Simulation summary

hybrid DFT (HSE06) run on (010)-oriented Co6FeMn5 surface in #65, 6.0-Å-thick slab finished: net magnetic moment μ = 2.79 μ_B/atom
PBEsol+U run on (001)-oriented MnCaF6 surface in #225, 12.1-Å-thick slab finished: net magnetic moment μ = 0.38 μ_B/atom